Within vdW-DF-cx, orthorhombic Sn8AuAg [C222] is found to have an atomic volume of 25.8 Å³ per atom.
Sr2SeTe [R3m] was studied in r2SCAN meta-GGA, where its min. optical phonon freq. at Γ (imag. as negative) equals 85.91 cm-1, its κ_l,avg (300 K) equals 4.125 W/m·K, its lattice thermal conductivity perpendicular to the c axis at 300 K equals 4.127 W/m·K, its lattice thermal conductivity parallel to c (300 K) equals 4.120 W/m·K and its Tr(κ_L)/3 at 300 K with zero isotopic mass variance equals 4.232 W/m·K.
CrSi [P213] was studied in PET-OMAD-S (machine-learned potential), where its polycrystalline longitudinal elastic wave velocity v_l equals 7.832 km/s, its transverse wave speed c_T in a polycrystalline solid equals 4.321 km/s and its θ_D from the mean sound velocity equals 630.7 K.
Within DFT (PBEsol), trigonal Ca3Se2Te [P-3m1] (remark: without LO-TO splitting) is found to have an ω_max(Γ) of 245 cm-1.
Within PET-OMAD-S (machine-learned potential), tetragonal InPd2Pt [P4/mmm] is found to have a C44 of 75.75 GPa, a ν (Hill average) of 0.357, a polycrystalline longitudinal elastic wave velocity v_l of 4.138 km/s, a transverse wave speed c_T in a polycrystalline solid of 1.954 km/s and a θ_D from the mean sound velocity of 261.3 K.
Within optB86b-vdW+U, monoclinic Mg2Sb2O7 [C2/m] is found to have a m_h* (harmonic average over directions) of 4.164 m_0.
Within HSE06 hybrid DFT, monoclinic Cs2FrI3Br6 [C2/m] is found to have a computed smallest direct gap of 2.900 eV.
Zr3IrZnNiAl3 [P-6] was studied in PET-OMat-S (machine-learned potential) (remark: doubtful: it relaxed to a cell whose proportions differ from the given one's by over 8%), where its Hill shear modulus equals 50.35 GPa, its isotropic Young's modulus in the Voigt–Reuss–Hill (VRH) scheme equals 133.4 GPa, its C11 equals 199.6 GPa, its C12 equals 60.81 GPa, its C13 equals 119.9 GPa and its C33 equals 139.0 GPa.
monoclinic Au2RbKCs2P2 [Pm] (pressurized to 8 GPa) was studied in DFT-LDA, where its atomic volume equals 24.4 Å³ per atom.
TeS2 [P-3m1] (+3% biaxial strain in the (0001) plane) was studied in r2SCAN+D3(BJ), where its relative change in the (0001) interplanar spacing equals -2.761 %.
tetragonal TlMgRbF4 [I4mm] was studied in HSE06 hybrid DFT, where its computed energy gap equals 5.35 eV.
Within MACE-MPA-0 (machine-learned potential), rhombohedral In5PSb4 [R3m] is found to have an atomic volume of 34.0 Å³ per atom.